DFT results

## ZrN (zirconium nitride) in Fm-3m, No. 225, uniaxial tension along [100] superimposed on a constant hydrostatic pressure of 8 GPa, other stress components relaxed, stress and strain relative to the hydrostatic state
r2SCAN meta-GGA results
remark: not checked against measurements; approximate; only a few wavevectors were tested
σ_true at first loss of stability (by phonon softening): 33.4 GPa
engineering strain at which the crystal first becomes unstable in tension: 9.6 %